First-principles data

Formula, Case, Theory, Remark, Result
OH-terminated amorphous SiO2 (4.1 OH nm⁻²), "band of the Si-O stretch of O bonded to Hf and Si (mixed with the symmetric Hf-O stretch of O bonded to Hf and Si; motion of the slab's own bonds; the highest in wavenumber of 3 such; one mode per cell) at the reacting site after the step O-H* + (O)2HfCl2* → (O)3HfCl* + HCl (earlier: HfCl4 binds at O-H and loses Cl as HCl, then the grafted group loses Cl as HCl to another O-H), cell area 1.5 nm²", rev-vdW-DF2, "not checked against measurements; one small patch, and a learned potential made the glass; the product may have lower forms", infrared intensity per cell for polarization perpendicular to the surface 370 km/mol
β-Si3N4(0001) with 6.0 NH2/nm² and 6.0 NH/nm², "band of the wag of CH2 bonded to two C (one mode per cell) at the reacting site after the step N-H* + Si(nPr)Cl3 → N-Si(nPr)Cl2* + HCl, cell area 1.5 nm²", PBEsol, "not checked against measurements; the product may have lower forms; rough, from few k-points", in-plane IR intensity per cell (x + y) 3.0 km/mol
"otherwise H-covered Si(001)-2×1, with its top layer of Ge", "band of the symmetric Ge-B stretch of BH2 bonded to two Ge (one mode per cell) at the reacting site after the step B2H6(g) → BH3* + BH3(g) (at the two atoms of one dimer (bare Ge and bare Ge)), cell area 2.4 nm²", PBEsol, not checked against measurements; the product may have lower forms, infrared intensity per cell for polarization perpendicular to the surface 1.1 km/mol
"hydroxylated monoclinic HfO2(-111), with 2.3 terminal OH and 2.3 bridging OH per nm²", "band of the skeletal bend at CH bonded to two C (mixed with the C-C stretch of CH bonded to two C; bend of CH bonded to two C; the highest in wavenumber of 3 such; one mode per cell) at the reacting site after the step OH* + aniline → NHPh* + H2O, 1.3 nm² cell", r2SCAN+rVV10, not checked against measurements; the product may have lower forms, infrared intensity per cell for polarization perpendicular to the surface 4.2 km/mol